rev-vdW-DF2 predicts that CH3N(C)CH2CNCH2/Ni(111) has a smallest bond length between C of the adsorbate and Ni of the surface of 1.83 angstrom, a smallest bond length between N of the adsorbate and Ni of the surface of 1.89 angstrom, a max. C-N bond length (adsorbate) of 1.47 angstrom and an adsorbate C–C bond length of 1.52 angstrom.